Computed values

formula & case & method & remark & result \\
\hline
monoclinic HfO2 & Lu–Li defect pair (Lu_Hf–Li_i), charge +1, spin 1/2, about C1 symmetry, nucleus: O with 1 Li at 1.80 Å, 2 Hf at 2.05 to 2.16 Å and 1 Lu at 2.21 Å, 2.82 Å from the atom with the most spin & r2SCAN on HSE06 geometries & in a test radical the isotropic part was over 25% off the all-electron value & isotropic ¹⁷O hyperfine coupling a -12.8 MHz; axial ¹⁷O hyperfine coupling b (A∥ = a + 2b) -9.52 MHz \\
corundum (Al2O3) & Y–Y defect pair (Y_Al–Y_Al), charge +2, spin 1, about C1 symmetry, nucleus: O with 4 Al at 1.88 to 2.02 Å, 2.46 Å from the atom with the most spin & HSE06 & - & isotropic ¹⁷O hyperfine coupling a -7.36 MHz; axial ¹⁷O hyperfine coupling b (A∥ = a + 2b) -9.29 MHz; quadrupole coupling eQVzz/h of ¹⁷O -1.16 MHz; field-gradient asymmetry η 0.49; net spin on the atom (in its Voronoi cell) 0.106 electrons; net s spin on the atom (in its PAW sphere) 0.003 electrons \\